DD-RSH-CAM gives the point defect Kᵢ in alpha-GeSe (Pnma, orthorhombic) (remark: this charge state isn't settled) a d_min(K–Se), q = +1 of 2.79 angstrom and a d_min(K–Se), q = -1 of 2.83 angstrom.

HSE06 predicts that the point defect K_Pb in rock-salt PbSe (Fm-3m, cubic) has a d_min(K–Se), q = -1 of 3.18 angstrom and an off-center displacement of K (charge state -1) of 0.00 angstrom.

HSE06 gives the point defect Kᵢ in orthorhombic Sb₂Se₃ (Pnma, orthorhombic) (remark: this charge state isn't settled) a d_min(K–Se), q = -1 of 3.01 angstrom.